Computed values

Within GGA-PBEsol, ordered Cs0.5Rb0.5PbI3 (space group Pmn21, no. 31) is found to have a bulk modulus K of 13 GPa.